## Sr2NiCuP2 [P-6m2, #187], (11-20) surface, 5.9 Å thick film
HSE results
theoretical bandgap energy: 0.00 eV

## Ti2FePtSb2 [I-42d, #122], (110) surface, 4.3 Å thick film
r2SCAN+rVV10 results
theoretical bandgap energy: 0.22 eV

## RuPtZnAl [F-43m, #216], (110) surface, 8.5 Å thick film
HSE results
theoretical bandgap energy: 0.00 eV

## Ir3Rh [Pm-3m], (111) surface, 4.4 Å film
HSE results
theoretical bandgap energy: 0.00 eV

## Rb2NiCl5 [I4mm, #107], (100) surface, 10.5 Å thick film
GGA-PBEsol results
theoretical bandgap energy: 0.52 eV

## ordered Zr0.8Ti0.2In [P4/mmm, #123], (110) surface, 8.7 Å thick film
HSE results
theoretical bandgap energy: 0.00 eV

## SnGeSe2 [P21/c], sheet, 2 layers
HISS results
theoretical bandgap energy: 1.79 eV

## AgAsS [Pnma, #62]
HISS results
theoretical bandgap energy: 0.88 eV

## Ta5W3 [P4/mmm], (110) surface, 9.1 Å film
GGA-PBEsol results
theoretical bandgap energy: 0.00 eV

## Mo4Te5Se2S, two-dimensional crystal
GW (G₀W₀@PBE) results
theoretical bandgap energy: 1.89 eV

## Ti2TaW2Mo4 [C2/m], (100) surface, 12.7 Å film
HSE12s results
theoretical bandgap energy: 0.00 eV

## RaI4 [P-1, #2]
GGA-PBEsol results
theoretical bandgap energy: 1.39 eV

## NbV4Mn5 [P4/mmm, #123], (101) surface, 11.3 Å thick film
r²SCAN results
theoretical bandgap energy: 0.00 eV

## La2PtPd [R-3m, #166], (11-20) surface, 6.3 Å thick film
HSE results
theoretical bandgap energy: 0.00 eV

## MgZnSSe [R3m, #160], (11-20) surface, 4.0 Å thick film
GGA-PBEsol results
theoretical bandgap energy: 2.93 eV

## NbGa [I41/amd, #141], (001) surface, 4.9 Å thick film
HSE results
theoretical bandgap energy: 0.00 eV

## Sr2AgBi [Fm-3m, #225], (110) surface, 8.4 Å thick film
HSE12s results
theoretical bandgap energy: 0.00 eV

## Sc5As4Se [I4/m, #87], (110) surface, 18.1 Å thick film
HSE results
theoretical bandgap energy: 0.00 eV

## zircon-type LuCrO4
r²SCAN results
theoretical bandgap energy: 0.00 eV

## Fe2Al [I41/amd], (001) surface, 16.7 Å film
HSE results
theoretical bandgap energy: 0.00 eV

## cubic perovskite KUO3
r²SCAN results
theoretical bandgap energy: 1.29 eV

## lithium monoarsenide (LiAs) [P21/c, #14], (001) surface, 9.4 Å thick film
HSE results
theoretical bandgap energy: 1.53 eV

## HfZrC [P3m1, #156], (11-20) surface, 8.2 Å thick film
HSE results
theoretical bandgap energy: 0.00 eV

## Nb3Ru [Cmcm, #63], (001) surface, 6.8 Å thick film
HSE results
theoretical bandgap energy: 0.00 eV